Simulation summary

We ran PBEsol on ordered AlAs0.5Sb0.5 in R3m (-1% uniaxial strain along [11-20]) and found that its energy relative to the unstrained cell is 0.741 meV/atom and its uniaxial stress, positive in tension is -0.893 GPa. When antifluorite Mg2C (-1.5% biaxial strain in the (001) plane) is calculated with r²SCAN, the energy relative to the unstrained cell is 5.733 meV/atom and the mean in-plane stress, positive in tension is -4.761 GPa. We ran GFN1-xTB (tight binding) on In5P2As2Sb in Cm (+0.8% uniaxial strain along [100]) and found that its energy relative to the unstrained cell is 0.302 meV/atom and its uniaxial stress, positive in tension is 0.430 GPa. We ran r²SCAN on ZnTe in F-43m (+1.6% uniaxial strain along [111]) and found that its energy relative to the unstrained cell is 1.861 meV/atom and its uniaxial stress, positive in tension is 1.306 GPa. We ran PET-OMat-S (machine-learned potential) on HgBeS2 in Cm (+0.75% biaxial strain in the (001) plane) and found that its energy relative to the unstrained cell is 0.683 meV/atom and its mean in-plane stress, positive in tension is 0.740 GPa. We ran PET-MAD-S 1.6 (machine-learned potential) on ordered Ga0.2Al0.8P in I-4 (-0.5% biaxial strain in the (110) plane) and found that its energy relative to the unstrained cell is 0.516 meV/atom and its mean in-plane stress, positive in tension is -0.786 GPa. We ran r²SCAN on Zn3CaSeTe3 in R3m (+1.6% biaxial strain in the (0001) plane) and found that its energy relative to the unstrained cell is 3.964 meV/atom and its mean in-plane stress, positive in tension is 1.276 GPa. We ran PET-OMat-S (machine-learned potential) on PdFe in I4_1/amd (-0.5% biaxial strain in the (001) plane) and found that its energy relative to the unstrained cell is 0.409 meV/atom and its mean in-plane stress, positive in tension is -0.959 GPa. When Mg6GeO8 in Fm-3m (-3% biaxial strain in the (001) plane) is calculated with PET-OMAD-S (machine-learned potential), the energy relative to the unstrained cell is 17.69 meV/atom and the mean in-plane stress, positive in tension is -10.16 GPa. We ran rVV10 on Ga3TeSe2 in Cm (+1% biaxial strain in the (001) plane, other dimensions held) and found that its energy relative to the unstrained cell is 1.162 meV/atom and its mean in-plane stress, positive in tension is 0.650 GPa. When B20 NiSi in P213 (+1.2% uniaxial strain along [001]) is calculated with PET-MAD-S 1.6 (machine-learned potential), the energy relative to the unstrained cell is -0.038 meV/atom and the uniaxial stress, positive in tension is -0.065 GPa. When NaGeCl3 in R3c (+1.5% biaxial strain in the (0001) plane) is calculated with PBEsol, the energy relative to the unstrained cell is 0.700 meV/atom and the mean in-plane stress, positive in tension is 0.273 GPa. When SrLa2S2F4 in I4/mmm (-0.5% biaxial strain in the (001) plane) is calculated with r2SCAN+rVV10, the energy relative to the unstrained cell is 0.440 meV/atom and the mean in-plane stress, positive in tension is -0.796 GPa. When Al3NPAs in Imm2 (-1% uniaxial strain along [010]) is calculated with LAK, the energy relative to the unstrained cell is 0.979 meV/atom and the uniaxial stress, positive in tension is -1.700 GPa. We ran LDA on AlAgSe2 in P-4m2 (+1.2% biaxial strain in the (001) plane) and found that its energy relative to the unstrained cell is 1.300 meV/atom and its mean in-plane stress, positive in tension is 0.715 GPa. When Zn3HgSe2Te2 in P3m1 (-1.5% uniaxial strain along [11-20]) is calculated with BLYP, the energy relative to the unstrained cell is 0.968 meV/atom and the uniaxial stress, positive in tension is -0.683 GPa. When GaBP2 in P3m1 (-1% uniaxial strain along [1-100]) is calculated with PET-OMAD-S (machine-learned potential), the energy relative to the unstrained cell is 0.766 meV/atom and the uniaxial stress, positive in tension is -1.583 GPa. We ran r²SCAN on AlGa2ScN4 in P-42m (-2.4% biaxial strain in the (100) plane) and found that its energy relative to the unstrained cell is 9.968 meV/atom and its mean in-plane stress, positive in tension is -5.691 GPa. When PtCoW in Imm2 (-2% uniaxial strain along [010]) is calculated with PET-OMat-S (machine-learned potential), the energy relative to the unstrained cell is 2.463 meV/atom and the uniaxial stress, positive in tension is -2.773 GPa. When AlGa2N3 in P3m1 (+3% uniaxial strain along [0001], other dimensions held) is calculated with vdW-DF3-opt1, the energy relative to the unstrained cell is 11.93 meV/atom and the uniaxial stress, positive in tension is 11.36 GPa. When Cu3SrO4 in Cmmm (-0.5% uniaxial strain along [010]) is calculated with PBEsol (remark: doubtful), the energy relative to the unstrained cell is 0.236 meV/atom and the uniaxial stress, positive in tension is -1.175 GPa. When ZnBe3SeTe3 in Pm (+2% biaxial strain in the (100) plane) is calculated with GFN1-xTB (tight binding), the energy relative to the unstrained cell is 9.289 meV/atom and the mean in-plane stress, positive in tension is 3.265 GPa. When ordered Ga0.5Al0.5N in R3m (+1% uniaxial strain along [11-20]) is calculated with r²SCAN, the energy relative to the unstrained cell is 1.017 meV/atom and the uniaxial stress, positive in tension is 3.072 GPa. We ran PET-OMat-S (machine-learned potential) on Sn3CdSe4 in P4/mmm (+3% shear strain between [100] and [001]) and found that its energy relative to the unstrained cell is 0.987 meV/atom and its shear stress is 0.392 GPa.